Simulation summary

compound	symmetry	system	theory	remark	E<sub>f</sub> [eV]
SnGe<sub>6</sub>Si	Cm	neutral v<sub>Ge</sub> (site 10 of 12), 48-atom cell, from the pure elements	LDA	doubtful: it includes the strain energy of another functional's geometry	1.5
Zr-Ag-In compound Zr<sub>6</sub>AgIn	Pm-3	neutral v<sub>Zr</sub>, 32-atom cell, from the pure elements	r²SCAN	-	2.5
Y<sub>2</sub>HfP<sub>3</sub> (yttrium hafnium phosphide)	I4/mmm	neutral v<sub>Hf</sub>, 30-atom cell, from the pure elements	rev-vdW-DF2	doubtful: it includes the strain energy of another functional's geometry	3.7
Ni-Au-In compound Ni<sub>4</sub>AuIn	F-43m	neutral v<sub>Ni</sub>, 24-atom cell, from the pure elements	AM05	doubtful: it includes the strain energy of another functional's geometry	1.0